Simulation summary

elementary step CH2CH(CH2)O* + * → CH2CH(CH)O* + H* on Ir(100) by rev-vdW-DF2 -> C-H distance in the transition state (breaking bond) 1.54 Å, magnitude of the transition state's imaginary frequency (rigid slab) 761 cm-1, net Bader charge on the adsorbate in the transition state -0.59 e, zero-point correction to the forward barrier -0.15 eV